{"formula": "CsTl2Mn3Cl9", "sg": "R-3m", "xc": "hybrid DFT (HSE06)", "theoretical minimum vertical gap between the valence and conduction bands [eV]": 4.69, "theoretical band gap in the presence of spin-orbit coupling [eV]": 4.32}